First-principles data

At the DFT-PBE level, trigonal Ag-Co-Sn-Bi compound Ag2Co7Sn2Bi (space group No. 156) shows a ΔEf of 0.28 eV/atom.

At the DFT-PBEsol level, LiZn (space group P42/mmc) shows a ΔEf of -0.15 eV/atom.

At the DFT-PBEsol level, tetragonal V-Pd-Zn compound V3PdZn8 (space group No. 123) (remark: not the ground state; doubtful: it includes the strain energy of another functional's geometry) shows a ΔEf of -0.08 eV/atom.

According to PBE+U, rhombohedral Gd4Ti3O12 (gadolinium titanium oxide) (space group No. 148) has a ΔEf of -3.71 eV/atom.

According to optB88-vdW, Sn2Ge2Se2TeS (space group Pm) (remark: doubtful: it includes the strain energy of another functional's geometry) has a ΔEf of -0.37 eV/atom.

According to RPBE, monoclinic In2GaAlO6 (indium gallium aluminum oxide) (space group No. 8) (remark: doubtful: it includes the strain energy of another functional's geometry) has a ΔEf of -1.74 eV/atom.

According to PET-MAD-S 1.6 (machine-learned potential), monoclinic YGaAlN3 (yttrium gallium aluminum nitride) (space group No. 8) (29% unlike-species pairs, Cm ordering) has a ΔEf of -1.35 eV/atom.

According to DFT-PBE, filled skutterudite YOs4P12 (remark: doubtful: it includes the strain energy of another functional's geometry) has a ΔEf of -0.59 eV/atom.

According to DFT-r2SCAN, tetragonal LaPd2Ge2 (lanthanum palladium germanide) (space group No. 139) (remark: doubtful: it includes the strain energy of another functional's geometry) has a ΔEf of -0.89 eV/atom.

According to SevenNet-0 (machine-learned potential), GeTiO4 (space group I41md) has a ΔEf of -2.32 eV/atom.

At the optB86b-vdW level, orthorhombic CoNi2Si6 (cobalt nickel silicide) (space group No. 71) shows a ΔEf of -0.41 eV/atom.

At the DFT-PBE level, trigonal Cu2AsCl (space group No. 156) shows a ΔEf of -0.11 eV/atom.